Calculated properties

formula  space group  case  method  remark  result
hexagonal La<sub>3</sub>FeGaS<sub>7</sub>  P6<sub>3</sub>, no. 173  spins ferromagnetic  PBEsol  doubtful: the run may have ended in a false, metastable or unconverged electronic or spin state  largest spin moment on one atom 0.000 μB
C14H24N2NiO15P4  C2/c  at 2 GPa  HSE06+SOC  -  largest spin moment on one atom 1.716 μB; largest orbital moment on one atom, in size 0.149 μB